Calculated properties

[DD-PBE0 on HSE06 geometries] monoclinic ZrO2, O-site Cl neighboring Zr-site Ca, charge 0, spin 1/2, on the O site with 3 Zr at a mean 2.09 Å, about C1 symmetry, nucleus: Zr with 6 O at 2.06 to 2.19 Å and 1 Cl at 2.48 Å, 4.42 Å from the atom with the most spin (remark: this charge is never the stable one; the isotropic part is numerically unsure by about 3 MHz; the isotropic part lacks core polarization): isotropic component of the ⁹¹Zr hyperfine tensor = -1.98 MHz
[PBEsol on HSE06 geometries] ordered Hf0.5Zr0.5O2 (space group Pc), Hf-site Y neighboring Hf-site Ta, polar orthorhombic phase, Hf and Zr in alternate (001) planes, charge +1, spin 1/2, about C1 symmetry, nucleus: Zr with 7 O at 2.04 to 2.26 Å, 3.13 Å from the atom with the most spin (remark: a lower, rearranged state exists; the isotropic part is numerically unsure by about 3 MHz; the isotropic part lacks core polarization): isotropic component of the ⁹¹Zr hyperfine tensor = 4.08 MHz